Compound & System & Theory & Remark & d_Ir-H [angstrom] & Shortest Ir–Ir bond [angstrom] & Maximum bond distance r$_{max}$(Ir–Ir) [angstrom] & Bond length between surface Ir and adsorbate Si [angstrom] \\
\hline
clean Ir(111) surface & surface Ir atom (bonded to H and 9 Ir, and to Si of the adsorbate; 0.2 Å above the adsorbate-free surface's top heavy atom) beside reacted SiHMe3 (split into C3H9Si (on Ir) and H (on Ir)), 0.98 nm⁻² coverage & r2SCAN+rVV10 & other products may be lower & 1.80 & 2.69 & 2.82 & 2.43 \\